First-principles data

At the GAM level, a (100)-oriented InAg₂MgBa surface [I-4m2, No. 119] (slab thickness = 9.0 Å) shows a workfunction of 3.14 eV.
According to HSE, a (11-20)-oriented CuSr₂Si surface [R3m, No. 160] (slab thickness = 4.2 Å) has a workfunction of 2.69 eV.
At the r²SCAN level, a (11-20) film of HfZrBiSb (about 10 Å thick, with As for the outermost Bi) shows a workfunction of 3.96 eV.
According to GGA-PBEsol, a (11-20)-oriented LaCa₂N₂ surface [R-3m, No. 166] (slab thickness = 5.5 Å) has a workfunction of 2.33 eV.
At the r²SCAN level, a (100)-oriented GaNiTa surface [I4mm, No. 107] (slab thickness = 11.4 Å) shows a workfunction of 4.13 eV.
At the HSE level, a (100)-oriented InCu surface [I4/m, No. 87] (slab thickness = 14.1 Å) shows a workfunction of 4.12 eV.
According to HSE, the (001) surface of TiTa2Nb6 [C2/m] (15.1 Å film) has a workfunction of 3.88 eV.
At the HSE level, a (100)-oriented Al₂Pt₂Ba surface [I4/mmm, No. 139] (slab thickness = 8.5 Å) shows a workfunction of 3.33 eV.
At the HSE level, a (10-10)-oriented CoWGe surface [P-62m, No. 189] (slab thickness = 10.4 Å) (remark: doubtful: the cells may differ in a second way, such as a distortion that only some of them made, so their differences needn't come from the stated change) shows a workfunction of 4.28 eV.
According to GGA-PBEsol, a (10-10)-oriented SnCuAu₄Mg₂ surface [R-3m, No. 166] (slab thickness = 5.3 Å) has a workfunction of 4.53 eV.
At the GGA-PBEsol level, a (100)-oriented Cu₈Se surface [I4/mmm, No. 139] (slab thickness = 3.9 Å) (remark: doubtful: the cells may differ in a second way, such as a distortion that only some of them made, so their differences needn't come from the stated change) shows a workfunction of 4.21 eV.
At the HSE level, a film with its surfaces parallel to the (100) planes of IrRuBaAs₂ (~8 Å thick, outermost Ru replaced by Cu) shows a workfunction of 3.55 eV.
At the MS-PBEl level, a (110)-oriented Ag₃AuMg surface [Cmcm, No. 63] (slab thickness = 7.9 Å) (remark: doubtful: the k-mesh, or the interpolation on it, may be too coarse) shows a workfunction of 3.94 eV.
According to r2SCAN+rVV10, the (110) surface of NbPdSi [Pnma] (8.1 Å film) has a workfunction of 4.17 eV.
According to HSE, a (010)-oriented CuAuBa₂ surface [Amm2, No. 38] (slab thickness = 6.8 Å) has a workfunction of 2.88 eV.
According to BEEF-vdW, a (110)-oriented RhZrSc₄ surface [C2/m, No. 12] (slab thickness = 6.3 Å) has a workfunction of 3.17 eV.